Computed values

Compound; Symmetry; Theory; Formation energy per atom [eV per atom]
PdCuAu14; P4/mmm; DFT (r2SCAN); 0.0
BaPd4O8; R-3m; DFT (r2SCAN); -0.9
Ca6HfS8; Fm-3m; DFT (r2SCAN); -2.3
CsTlSO4; Cmcm; DFT (r2SCAN); -1.7
Ba2GeSi; Amm2; DFT (r2SCAN); -0.6
Ti3NbSb; P-1; DFT (r2SCAN); -0.3
La4SbPTe2; P2/m; r²SCAN+rVV10; -1.8
Y2Co4GaGe3; P-4m2; DFT (r2SCAN); -0.5